[HSE06-D3(BJ)//r²SCAN+rVV10] (101) surface of α-cristobalite SiO2 with 4.9 Q³ silanols per nm², reaction O-Ti(OEt)3* + H2O → O-Ti(OH)(OEt)2* + EtOH (co-reactant's ligand exchange; following O-H* + Ti(OEt)4 → O-Ti(OEt)3* + EtOH; the grafted Ti is bonded to one O of the surface), simulation cell of area 1.63 nm²: lowest unoccupied orbital energy of the slab on the vacuum scale after the step, once any gaseous product has left = -1.70 eV